Q: What does r2SCAN meta-GGA give for lanthanum dioxycarbonate (space group Ama2, orthorhombic)?
A: The elastic stiffness constant C44 is 34.2 GPa, the elastic stiffness constant C55 is 57.7 GPa and the elastic stiffness constant C66 is 44.0 GPa.

Task: estimate the r2SCAN+rVV10 result for Y3Ag3HfTe8 (space group R-3m).
Answer: elastic stiffness constant C11 84.1 GPa, elastic stiffness constant C12 29.9 GPa, elastic stiffness constant C13 34.0 GPa, elastic stiffness constant C33 65.2 GPa, elastic stiffness constant C44 9.9 GPa and elastic stiffness constant C14 -3.1 GPa

Q: What does r2SCAN+rVV10 give for zinc telluride (space group P6_422, hexagonal)?
A: The elastic stiffness constant C11 is 94.7 GPa, the elastic stiffness constant C12 is 32.3 GPa, the elastic stiffness constant C13 is 40.4 GPa, the elastic stiffness constant C33 is 101 GPa and the elastic stiffness constant C44 is 33.4 GPa.

Task: estimate the r2SCAN meta-GGA result for gadolinium indate (space group Pnma, orthorhombic).
Answer: elastic stiffness constant C11 310 GPa, elastic stiffness constant C12 133 GPa, elastic stiffness constant C13 132 GPa, elastic stiffness constant C22 193 GPa, elastic stiffness constant C23 116 GPa and elastic stiffness constant C33 259 GPa

Q: What does r2SCAN meta-GGA give for Lu5O24Y11 (space group P1, triclinic)?
A: The elastic stiffness constant C24 is -0.4 GPa, the elastic stiffness constant C25 is -0.2 GPa, the elastic stiffness constant C26 is -8.8 GPa, the elastic stiffness constant C34 is 1.4 GPa, the elastic stiffness constant C35 is 0.8 GPa and the elastic stiffness constant C36 is 9.8 GPa.

Q: What does r2SCAN meta-GGA give for In2SnY (space group P4/mmm, tetragonal)?
A: The elastic stiffness constant C11 is 87.9 GPa, the elastic stiffness constant C12 is 49.5 GPa, the elastic stiffness constant C13 is 48.3 GPa, the elastic stiffness constant C33 is 87.3 GPa, the elastic stiffness constant C44 is 25.6 GPa and the elastic stiffness constant C66 is 20.4 GPa.

Q: What does r2SCAN+rVV10 give for AgAuSe2Te2 (space group P2/c, monoclinic)?
A: The elastic stiffness constant C11 is 64.0 GPa, the elastic stiffness constant C12 is 29.5 GPa, the elastic stiffness constant C13 is 34.5 GPa, the elastic stiffness constant C22 is 46.0 GPa, the elastic stiffness constant C23 is 27.3 GPa and the elastic stiffness constant C33 is 87.0 GPa.

Task: estimate the r2SCAN meta-GGA result for Hf2Zn2Ga (space group Cmmm).
Answer: elastic stiffness constant C11 223 GPa, elastic stiffness constant C12 72.6 GPa, elastic stiffness constant C13 89.0 GPa, elastic stiffness constant C22 215 GPa, elastic stiffness constant C23 86.7 GPa and elastic stiffness constant C33 180 GPa